First-principles data

* p(2×2) asymmetric-dimer model of clean Si(100), one impact of a neutral 25 eV N atom, normal incidence, impact line 1.79 Å from a top Si atom and 0.84 Å from another Si atom 1.4 Å below the top, slab at 0 K, at peak force on the projectile: r²SCAN molecular dynamics (remark: one trajectory, not a mean) force on the projectile 61.5 eV/Å, distance from the projectile to the nearest Si atom 1.18 Å, depth of the projectile (below the host's highest atom, negative above it) 0.71 Å, kinetic energy of the projectile 15.90 eV
* adsorbate-free monoclinic HfO₂(1̄11), one impact of a neutral 25 eV Ar atom, tilted 30° from normal incidence, impact parameter 0.55 Å relative to Hf 1.2 Å under the top and 1.68 Å relative to O 0.6 Å under the top, 0 K, at the instant of greatest force acting on the projectile: r²SCAN molecular dynamics (remark: one trajectory, not a mean) force on the projectile 66.1 eV/Å, distance from the projectile to the nearest Hf atom 1.60 Å, depth of the projectile (below the host's highest atom, negative above it) -0.24 Å, kinetic energy of the projectile 3.42 eV